First-principles data

formula  space group  system  functional  result
L11 CuNi(10-10) slab  -  4.3 Å thick film  PBEsol  density of states N(E) averaged over approximately EF ± 0.2 eV 1.161 states/eV per atom; spin polarization near the Fermi level -64.91 %; maximum atom-resolved spin moment 0.615 μB
LaI2  I4/mmm  sheet, 3 layers  PBE+D3(BJ)  density of states N(E) averaged over approximately EF ± 0.2 eV 0.383 states/eV per atom